{"compound": "adsorbate-free Pt(111)", "system": "one impact of a neutral 6.8 eV Xe atom, θi = 30° from the normal, impact parameters b1 = 0.92 Å and b2 = 1.86 Å (both top-layer Pt), Ts = 0 K, depth = 0 at the topmost host atom, negative above", "method": "r2SCAN molecular dynamics", "remark": "one trajectory, not a mean", "change in potential energy ΔU at t = 1.3 fs [eV]": -0.06, "change in potential energy ΔU at t = 24.1 fs [eV]": -0.11, "change in potential energy ΔU at t = 44.5 fs [eV]": -0.10, "change in potential energy ΔU at t = 65.2 fs [eV]": 0.21, "change in potential energy ΔU at t = 86.9 fs [eV]": 1.52, "change in potential energy ΔU at t = 113.9 fs [eV]": 3.85}
{"compound": "fluorinated monoclinic HfO2(001), with 7.6 bridging F per nm²", "system": "recoil ejection of Hf from the surface, kick along the outward normal to the Hf atom, which has 4 Hf-O and 2 Hf-F bonds to the surface and lies 1.13 Å below the highest atom, 1.06 nm² cell at 0 K, one trajectory after a recoil of 17.35 eV", "method": "r2SCAN molecular dynamics", "remark": "may be off, as the trajectory didn't conserve energy well", "change in potential energy ΔU at t = 138.08 fs [eV]": 10.77, "change in potential energy ΔU at t = 181.38 fs [eV]": 10.83, "change in potential energy ΔU at t = 225.27 fs [eV]": 11.80, "change in potential energy ΔU at t = 278.78 fs [eV]": 11.98, "change in potential energy ΔU at t = 330.17 fs [eV]": 13.34, "change in potential energy ΔU at t = 371.67 fs [eV]": 13.08}
{"compound": "adsorbate-free W(100)", "system": "one impact of a neutral 8 eV He atom, projectile launched perpendicular to the surface, aimed to miss one top-layer tungsten atom by 1.41 Å and another by 1.74 Å, 0 K target, depths taken from the highest host atom, negative above it", "method": "r2SCAN molecular dynamics", "remark": "the total energy wasn't well conserved; one trajectory, not a mean", "change in potential energy ΔU at t = 24.2 fs [eV]": 6.82, "change in potential energy ΔU at t = 27.3 fs [eV]": 4.86, "change in potential energy ΔU at t = 36.1 fs [eV]": 1.28, "change in potential energy ΔU at t = 39.7 fs [eV]": 0.64, "change in potential energy ΔU at t = 43.2 fs [eV]": 0.39, "change in potential energy ΔU at t = 50 fs [eV]": 0.34}
{"compound": "rearranged form of amorphous Si3N4 with NH2 and NH", "system": "recoil ejection of NH from the surface, kick along the outward normal to the group NH as a whole, which has 2 N-Si bonds to the surface and whose N lies 2.12 Å below the highest atom, 1.16 nm² cell at 0 K, one trajectory after a recoil of 10.53 eV", "method": "r2SCAN molecular dynamics", "remark": "a learned potential made the glass", "change in potential energy ΔU at t = 4.76 fs [eV]": 1.75, "change in potential energy ΔU at t = 10.19 fs [eV]": 4.30, "change in potential energy ΔU at t = 16.77 fs [eV]": 6.04, "change in potential energy ΔU at t = 24.98 fs [eV]": 6.99, "change in potential energy ΔU at t = 33.95 fs [eV]": 7.35, "change in potential energy ΔU at t = 44.98 fs [eV]": 7.85}
{"compound": "graphite(0001)", "system": "one impact of a neutral 5 eV Ar atom, incident at 45° from the normal, on a line that passes 2.00 Å from C at the top and 1.01 Å from C at the top, slab at 0 K, depths below the host's highest atom, negative above it", "method": "r2SCAN molecular dynamics", "remark": "the total energy wasn't well conserved; one trajectory, not a mean", "change in potential energy ΔU at t = 1.3 fs [eV]": -0.03, "change in potential energy ΔU at t = 15.6 fs [eV]": 0.05, "change in potential energy ΔU at t = 28.6 fs [eV]": 0.42, "change in potential energy ΔU at t = 44.2 fs [eV]": 1.48, "change in potential energy ΔU at t = 52 fs [eV]": 1.91, "change in potential energy ΔU at t = 62.4 fs [eV]": 1.76}
{"compound": "bare Si(100)-p(2×2) surface with asymmetric dimers", "system": "recoil ejection of Si from the surface, kick 50° from the outward normal at a random open azimuth to the Si atom, which has 3 Si-Si bonds to the surface and is outermost, 1.18 nm² cell at 0 K, one trajectory after a recoil of 14.27 eV", "method": "r2SCAN molecular dynamics", "change in potential energy ΔU at t = 8.31 fs [eV]": 1.20, "change in potential energy ΔU at t = 17.1 fs [eV]": 2.69, "change in potential energy ΔU at t = 26.47 fs [eV]": 3.80, "change in potential energy ΔU at t = 37.39 fs [eV]": 4.28, "change in potential energy ΔU at t = 50.84 fs [eV]": 4.58, "change in potential energy ΔU at t = 69.37 fs [eV]": 5.45}
{"compound": "adsorbate-free Mo(110)", "system": "one impact of a neutral 25 eV H atom, incidence: normal, aim offset: 0.1 Å from the highest Mo, impact parameters: 0.10 Å (Mo, top) and 1.47 Å (Mo, 2.1 Å below top), slab: 0 K, depth origin: highest host atom (negative = above)", "method": "r2SCAN molecular dynamics", "remark": "one trajectory, not a mean; leaves out the loss to the electrons, which may be larger", "change in potential energy ΔU at t = 5.2 fs [eV]": -2.28, "change in potential energy ΔU at t = 6.1 fs [eV]": -1.25, "change in potential energy ΔU at t = 46.4 fs [eV]": 0.70}
{"compound": "bare Cu(111)", "system": "one impact of a neutral 25 eV Ar atom, incident along the normal, on a line that passes 1.39 Å from Cu at the top and 1.43 Å from Cu at the top, slab at 0 K, depths below the host's highest atom, negative above it", "method": "r2SCAN molecular dynamics", "remark": "one trajectory, not a mean", "change in potential energy ΔU at t = 36.6 fs [eV]": 13.77, "change in potential energy ΔU at t = 78.4 fs [eV]": 11.24, "change in potential energy ΔU at t = 111.6 fs [eV]": 14.34, "change in potential energy ΔU at t = 140.1 fs [eV]": 13.88, "change in potential energy ΔU at t = 168.5 fs [eV]": 11.12, "change in potential energy ΔU at t = 192.2 fs [eV]": 10.25}
{"compound": "amorphous SiO2 with 4.1 Si-CH3 per nm²", "system": "recoil ejection of H from the surface, kick along the outward normal to the H atom, which has 1 H-C bond to the surface and is outermost, 1.45 nm² cell at 0 K, one trajectory after a recoil of 5.086 eV", "method": "r2SCAN molecular dynamics", "remark": "a learned potential made the glass", "change in potential energy ΔU at t = 1.83 fs [eV]": 1.56, "change in potential energy ΔU at t = 4.27 fs [eV]": 3.51, "change in potential energy ΔU at t = 8.17 fs [eV]": 4.38, "change in potential energy ΔU at t = 16.93 fs [eV]": 4.57, "change in potential energy ΔU at t = 31.77 fs [eV]": 4.70}
{"compound": "fluorinated α-Al2O3(1-102), with 8.2 terminal F and 8.2 bridging F per nm²", "system": "recoil ejection of AlF from the surface, kick along the outward normal to the group AlF as a whole with ligands that it shared with its neighbours, which has 5 Al-O and 2 F-Al bonds to the surface and whose Al lies 3.19 Å below the highest atom, 1.22 nm² cell at 0 K, one trajectory after a recoil of 21.16 eV", "method": "r2SCAN molecular dynamics", "change in potential energy ΔU at t = 59.94 fs [eV]": 9.51, "change in potential energy ΔU at t = 72.04 fs [eV]": 10.32, "change in potential energy ΔU at t = 87.09 fs [eV]": 10.75, "change in potential energy ΔU at t = 105.87 fs [eV]": 11.95, "change in potential energy ΔU at t = 122.83 fs [eV]": 10.18, "change in potential energy ΔU at t = 140.15 fs [eV]": 10.22}
{"compound": "bare NiAl(110)", "system": "recoil ejection of Al from the surface, kick along the outward normal to the Al atom, which has 6 Al-Ni and 4 Al-Al bonds to the surface and is outermost, 0.92 nm² cell at 0 K, one trajectory after a recoil of 6.623 eV", "method": "r2SCAN molecular dynamics", "change in potential energy ΔU at t = 7.91 fs [eV]": 0.44, "change in potential energy ΔU at t = 16.28 fs [eV]": 1.39, "change in potential energy ΔU at t = 23.92 fs [eV]": 2.33, "change in potential energy ΔU at t = 34.25 fs [eV]": 3.35, "change in potential energy ΔU at t = 46.12 fs [eV]": 4.16, "change in potential energy ΔU at t = 57.36 fs [eV]": 4.72}
{"compound": "Cl-covered Si0.5Ge0.5(100)(2×1) (two Cl per dimer, one on each atom)", "system": "recoil ejection of SiCl from the surface, 7.69 eV of recoil energy imparted along the outward normal to the entire SiCl moiety, attached via 3 Si–Ge bonds with its Si lying 2.03 Å beneath the topmost atom, 1.22 nm² simulation cell, 0 K, single run", "method": "r2SCAN molecular dynamics", "change in potential energy ΔU at t = 125.2 fs [eV]": 5.82, "change in potential energy ΔU at t = 150.55 fs [eV]": 5.92, "change in potential energy ΔU at t = 179.85 fs [eV]": 6.13}